hybrid DFT (HSE06) predicts that missing O atom with H added, near the boundary of amorphous SiO2 on amorphous InGaZnO4 (model 2) (1.7 Å from interface 1 on the amorphous SiO2 side) (remark: one site in one model; a nearby site is lower; a lower state of another sort isn't counted; includes a wider rearrangement of the stack; the passivant doesn't stay bonded at the defect; not checked against measurements) has an energy released on binding a free H atom, with the defect in charge state +1 both before and after of 3.49 eV.
DFT (r2SCAN) gives near-interfacial V_O defect with one H atom added, a-HfO2 on a-In3GaZn2O8 (1.2 Å from interface 1 on the amorphous In3GaZn2O8 side) (remark: one site in one model; the defect moves or rebonds away from this site; a lower structure may be missing; the passivant doesn't stay bonded at the defect; not checked against measurements) an energy released on binding a free H atom, with the defect in charge state +2 both before and after of 2.03 eV, a hydrogen binding energy (positive when bound, relative to the free atom) for a midgap Fermi level in amorphous In3GaZn2O8 of 2.06 eV and an energy released on binding a free H atom, with the Fermi level at the conduction-band minimum of amorphous In3GaZn2O8 of 2.65 eV.
hybrid DFT (HSE06) gives near-interfacial V_O defect with one H atom added, a-Al2O3 on a-InGa3Zn2O8 (5.2 Å from interface 1 on the amorphous Al2O3 side) (remark: one site in one model; not checked against measurements) an energy released on binding a free H atom, with the defect in charge state +1 both before and after of 3.92 eV.
HISS gives near-interfacial V_O defect with one H atom added, a-HfO2 on a-InGaZn4O7 (0.9 Å from interface 2 on the amorphous InGaZn4O7 side) (remark: one site in one model; a nearby site is lower; a lower state of another sort isn't counted; a lower structure may be missing; the passivant doesn't stay bonded at the defect; includes a wider rearrangement of the stack; not checked against measurements) an energy released on binding a free H atom, with the defect in charge state +2 both before and after of 5.20 eV and a hydrogen binding energy (positive when bound, relative to the free atom) for a midgap Fermi level in amorphous InGaZn4O7 of 5.20 eV.
DFT (r2SCAN) gives near-interfacial V_O defect with one H atom added, a-HfO2 on a-In2O3 (0.6 Å from interface 1 on the amorphous In2O3 side) (remark: one site in one model; a lower structure may be missing; the passivant doesn't stay bonded at the defect; includes a wider rearrangement of the stack; not checked against measurements) a binding energy of H relative to a free H atom (positive if bound), Fermi level at the VBM of amorphous In2O3 of 4.61 eV, a hydrogen binding energy (positive when bound, relative to the free atom) for a midgap Fermi level in amorphous In2O3 of 4.05 eV and an energy released on binding a free H atom, with the Fermi level at the conduction-band minimum of amorphous In2O3 of 3.48 eV.
DFT (r2SCAN) gives As on Ga's site with added H near the interface of Al2O3 on As-terminated In0.5Ga0.5As(001) (8.3 Å deep in In0.5Ga0.5As, interface 1, top As-terminated In0.5Ga0.5As(001)/Al2O3 interface) (remark: one site in one model; the passivant doesn't stay bonded at the defect; not checked against measurements) an energy released on binding a free H atom, with the defect in charge state +1 both before and after of 2.13 eV, a binding energy relative to an isolated H atom (positive if bound) with the Fermi level at the valence band maximum of In0.5Ga0.5As of 2.13 eV, a binding energy relative to an isolated H atom with the Fermi level at midgap of In0.5Ga0.5As (positive = bound) of 2.13 eV and a hydrogen binding energy referenced to the isolated atom in the n-type limit (Fermi energy at the CBM of In0.5Ga0.5As, positive if favorable) of 2.13 eV.